Simulation summary

Formula, System, Functional, Remark, Length of the shortest molybdenum–molybdenum bond [Å], Largest bonded Mo–Mo distance [Å], Mo(surface)-C(adsorbate) bond distance [Å]
pristine Mo(110), "surface Mo atom (bonded to 10 Mo, and to C of the adsorbate; 0.2 Å above the adsorbate-free surface's top heavy atom) beside reacted thiophene (rearranged), θ = 0.89 nm⁻²", r²SCAN+rVV10, other products may be lower, 2.72, 3.20, 2.20